Calculated properties

Q: What does r2SCAN+rVV10 give for the reaction Cu(CH3)* → Cu vacancy + Cu(CH3)(g) at a top Cu atom (originally bonded to 3 Cl) on CuCl(110) (1.60 nm² cell) (remark: not checked against measurements; the whole slab distorted, so it may not be the real surface)?
A: The energy to desorb the etch product is 2.62 eV.

Q: What does DFT-r2SCAN give for an O atom (neighbours In at 2.14 Å (which has 5 O), In at 2.16 Å (5 O), In at 2.21 Å (5 O), In at 2.23 Å (6 O); 2.68 Å from the defect) at an O vacancy holding one H (charge +1; as H on metal; the missing O was bonded to 4 In; nearest metals In at 2.1 Å, In at 2.2 Å, In at 2.3 Å, In at 2.8 Å and In at 3.8 Å) in amorphous oxide with a metal composition of In:Ga:Zn = 4:1:1 (remark: not checked against measurements; a learned potential made the glass; without the cell's charged background, about 0.2 eV higher per unit of positive charge; with the core hole its sign may differ)?
A: The initial-state oxygen 1s core-electron binding energy minus its mean value in the film without defects is 0.45 eV and the initial-state O 1s core-level shift (CLS) from the same atom's binding energy in the pristine structure is 0.35 eV.

Task: estimate the one-shot HSE06 on r2SCAN+rVV10 orbitals and geometries result for anatase TiO2 (101) (bulk I41/amd, free-standing slab, 6 cation layers) (2×1 supercell, non-passivated, 1 Al_Ti and 1 F_O in each 39 Å² cell, dopants placed in the outermost cation layer) (remark: not checked against measurements; one-shot gaps come out too wide in this compound; the k-mesh can miss a band edge).
Answer: E_vac − E_CBM at the surface near the dopants 4.34 eV, surface electron affinity on the side of the slab furthest from the dopant atoms 4.26 eV and calculated band gap Eg (counting any surface states) 4.13 eV

Task: estimate the PBEsol on r2SCAN+rVV10 geometries result for a free-standing (010) slab of nonpolar orthorhombic (Pbcn) ZrO2 with 6 cation layers (indexing cell 5.0 Å × 5.6 Å × 5.2 Å, H2O uptake of 1 per 26 Å² per side) (remark: not checked against measurements; the Pbcn crystal isn't quite a minimum; it may have no barrier to the lower form; only metastable).
Answer: energy above the monoclinic bulk (space group P21/c), with H2O referenced to the free molecule at 0 K 304.2 meV per cation

Q: What does DFT (LDA) give for a parallel bilayer of GaSe-type InTe in AbbA AbbA stacking (anion positions in capital letters, lowest atomic plane first) (remark: not checked against measurements)?
A: The stacking energy relative to AbbA BccB is 103.53 meV per unit cell and the van der Waals gap (distance between facing atomic planes) is 4.061 Å.

Task: estimate the TASK result for a V_O–2F complex near the HfO2/Ge(001) interface (0.4 Å into amorphous HfO2 from interface 1, the upper Ge(001) face against HfO2) (remark: one site in one model; one charge is only metastable; includes a wider rearrangement of the stack; the same calculation in HSE06 missed its lab check).
Answer: (0/-1) charge transition level above the Ge VBM 0.81 eV

Task: estimate the r2SCAN on r2SCAN+rVV10 geometries result for a free-standing (110) film of 6 cation layers cut from rutile (P42/mnm) GeO2 (2×1 cell, bare, doped with 2 Sc for Ge and 1 O vacancy per 36 Å² cell, dopants in the middle layers) (remark: not checked against measurements).
Answer: solution energy (taking up bixbyite Sc2O3 and giving off rutile GeO2) 1.514 eV per Sc and abs. change in face-to-face E_vac offset (doped vs. undoped) 0.71 eV

Task: estimate the transition-state theory with Eckart tunneling on ωB97M-V//ωB97X-D3(BJ) result for the homogeneous gas-phase protolytic reaction between SiBr4 and CH3SH producing SiBr3SCH3 and HBr (remark: this method missed its lab check on rates; part of the path wasn't followed, so the barrier may be higher).
Answer: log10 of the ratio of reaction rate to collision rate at 100 °C in the high-pressure limit -21.0, log10 of the ratio of reaction rate to collision rate at 200 °C in the high-pressure limit -17.6, log10 of the ratio of reaction rate to collision rate at 300 °C in the high-pressure limit -15.4 and log10 of the ratio of reaction rate to collision rate at 400 °C in the high-pressure limit -13.8

Q: What does DFT-r2SCAN give for an In atom (with a share of the trapped electrons; neighbours O at 2.11, 2.17 and 2.19 Å; nearest metal In at 2.80 Å; 3.25 Å from the defect) at interstitial H (charge -1; as a hydroxyl; nearest metals In at 2.6 Å, In at 2.6 Å, In at 3.0 Å, In at 3.0 Å and Ga at 3.2 Å) in non-crystalline In-Ga oxide of metal composition In:Ga = 3:1 (remark: not checked against measurements; a learned potential made the glass; it may ionize in a larger cell; metals trap two of the electrons, and in HSE06 such forms are almost never as stable as charge +1; includes a lasting rearrangement of the glass; without the cell's charged background, about 0.2 eV higher per unit of positive charge; with the core hole its sign may differ)?
A: The initial-state indium 1s core-electron binding energy minus its mean value in the film without defects is 0.22 eV and the initial-state In 1s core-level shift (CLS) from the same atom's binding energy in the pristine structure is 0.09 eV.

Task: estimate the r2SCAN with semicore states result for an O atom (bonded to 4 In at 2.15 to 2.32 Å) in amorphous In-Ga oxide (In:Ga = 2:1) (defect-free, quenched sample 4) (remark: such values missed their lab check; a learned potential made the glass).
Answer: ¹⁷O NMR quadrupolar coupling parameter C_Q -1.69 MHz

Task: estimate the DFT (LDA) result for a bilayer of PtSSe (Se-Pt-S from the bottom) on H-MoTe2 in AbA AcB stacking (stacking written from the bottom layer up, anion sites capitalized, lattice mismatch fully accommodated by strain) (remark: not checked against measurements).
Answer: stacking energy relative to AbA BaC 88.53 meV per unit cell, van der Waals gap (distance between facing atomic planes) 3.900 Å and out-of-plane potential difference (top minus bottom, in vacuum) -762.2 mV

Q: What does r2SCAN+rVV10//rev-vdW-DF2 give for decomposition of adsorbed CHC(C)O to adsorbed CCO and adsorbed CH on Al/Ru-terminated RuAl(110) (remark: the same calculation in rev-vdW-DF2 missed its lab check; the slab's lower magnetic state isn't used)?
A: The activation barrier relative to the adsorbed reactant is 0.13 eV.

Task: estimate the rev-vdW-DF2 result for the reaction Al(CH3CH(CH2)CH3)I2* → AlI2* + CH3CH(CH2)CH3* on Al/Cu-terminated η2-CuAl(001) (axes b < c < a) (remark: this method missed its lab check).
Answer: activation barrier relative to the adsorbed reactant 0.60 eV and apparent activation energy relative to the gas-phase reactant -1.88 eV

Q: What does LAK ΔSCF on r2SCAN geometries give for a Zn atom (neighbours O at 1.98, 2.02, 2.06 and 2.19 Å; H at 1.85 Å; nearest metal Ga at 2.87 Å; 1.75 Å from the defect) at an O vacancy holding two H (charge 0; as two H on metals; the missing O was bonded to 1 In, 2 Ga and 1 Zn; nearest metals Ga at 1.7 Å, Zn at 1.8 Å, In at 2.2 Å, Ga at 3.1 Å and In at 3.7 Å) in amorphous oxide with a metal composition of In:Ga:Zn = 2:1:1 (remark: not checked against measurements; a learned potential made the glass)?
A: The zinc 2p core-level binding energy minus its mean value in the film without defects is 0.35 eV.

Task: estimate the RPBE result for diffusion of the Si self-interstitial along the (211) twin boundary in C11b MoSi2 (remark: not checked against measurements).
Answer: migration barrier in the easiest direction minus the bulk's, plus the segregation energy -2.79 eV

Q: What does HSE06 ΔSCF on r2SCAN geometries give for a complex of N replacing O and an O-site vacancy (NO–VO) in rhombohedral lanthanum aluminum oxide (charge +1, atom: O with 2 Al at 1.77 to 1.89 Å and 4 La at 2.55 to 2.90 Å, 3.8 Å from the defect) (remark: such values missed their lab check)?
A: The O 1s core-level shift relative to the perfect crystal is 0.59 eV.

Q: What does rev-vdW-DF2 give for decomposition of adsorbed CH3N(C)CH(O)CHN(C)CH3 to adsorbed CH3N(C)CHCHO and adsorbed CH3NC on the Co(0001) surface (remark: not checked against measurements)?
A: The reaction energy for separately adsorbed reactants and products is -0.29 eV.

Task: estimate the DFT-PBEsol result for layered hexagonal (held flat) ZnO with Cd on 8.33% of the cation sites (clamped to the wurtzite phase's (0001) plane at -2% biaxial strain, one quasi-random Zn44Cd4O48 cell) (remark: not checked against measurements).
Answer: energy difference from the wurtzite film, E − E_film(wurtzite) 318.4 meV per formula unit

Task: estimate the RPBE//rev-vdW-DF2 result for the reaction AlH3(N(CH3)3)* → AlH2(N(CH3)3)* + H* on Al-terminated Al3Ti(110) precovered with 7.1 CH3 per nm² (1.4 nm² of surface per periodic cell) (remark: an adsorbed state may be short-lived; the layer has a lower arrangement that the search missed; the layer rearranges into a higher form than its reference, and a lower one may exist; the search may have missed a lower arrangement of the layer; the layer is metastable; the reactant is unbound in this method, so this means little).
Answer: activation barrier relative to the adsorbed reactant 0.29 eV

Task: estimate the HISS result for Cu replacing Ti (CuTi) in anatase (titania) (net spin moment: 2 μB for charge -1, 1 μB for charge -2) (remark: a lower electronic state was found; from an extrapolated curve; such barriers missed their lab check, and real ones can be far lower).
Answer: height of the crossing point above the initial-state minimum in the configuration coordinate diagram, electron capture at q = -1 0.40 eV

Task: estimate the DFT-r2SCAN result for Sb replacing Si (SbSi) in hexagonal pentatitanium trisilicide (Ti5Si3) in P63/mcm, No. 193 (remark: not checked against measurements).
Answer: Sb impurity formation energy, referenced to bulk Sb and bulk Si 0.94 eV

Q: What does B3LYP-D4/C-PCM give for the breaking of the Si-O bond in a cluster model of SiO2, SiF3-OSi(OH)3, on reaction with F⁻ in the aqueous phase (6 extra explicit H2O, [etchant] = 1 M, associative pathway) (remark: this method missed its lab check)?
A: The ΔG at 25 °C from the lower to the upper of the two points defining the ωB97M-V barrier is 30.4 kJ mol⁻¹.

Task: estimate the DFT-HSE06 result for a complex of a substitutional Al atom and a substitutional Sn atom (AlC–SnC) in diamond (carbon) (global-minimum configuration found for each charge state) (remark: the pair may not be bound).
Answer: relaxation volume in charge state -1 with the Fermi level at the valence band maximum 24.6 Å^3, relaxation volume for q = -1, EF at the CBM 23.7 Å^3, minimum dE_f/dε over defect orientations for biaxial tensile strain in the (001) plane, q = -1, EF at the VBM -1345 meV/%, biaxial strain coefficient of the defect formation energy ((001) plane, tensile positive), highest value over all orientations, charge state -1, Fermi energy at the valence-band edge -1119 meV/%, minimum ∂E_form/∂ε over orientations, uniaxial tension along [110] with lateral relaxation, charge state -1, Fermi level at Ev -739 meV/% and max. dE_f/dε over orientations (uniaxial stress ∥ [110], tensile ε > 0, q = -1, EF = E_VBM) -461 meV/%

Task: estimate the DFT-HSE06 result for Ga on Si's site next to interstitial H in zinc-blende SiGe in F-43m (an ordered alloy, charge -1, spin 1/2, about Cs symmetry, nucleus: Si with 1 H at 1.58 Å and 3 Ge at 2.37 Å, with the most spin) (remark: this charge is never the stable one; probably depends on the cell's size; the isotropic part lacks core polarization).
Answer: eigenvalue of A(²⁹Si) closest to zero -60.0 MHz, middle principal silicon-29 HFC value by magnitude -60.0 MHz and ²⁹Si A-tensor eigenvalue of greatest magnitude -111 MHz